Q: What does LAK on r2SCAN geometries give for an O atom (bonded to 1 In and 2 Ga; to 2 In and 2 Ga without the defect; 2.70 Å from the defect) at interstitial H (charge -1; as H on metal; nearest metals In at 1.9 Å, In at 2.1 Å, Ga at 3.1 Å, Ga at 3.1 Å and Zn at 3.4 Å) in amorphous InGaZnO4 with a low mass density of 5.24 g cm⁻³ (remark: such values missed their lab check; a learned potential made the glass; usually not the lowest form at this charge; the sign means little, as η is near 1)?
A: The quadrupole coupling C_Q of ¹⁷O is 3.42 MHz.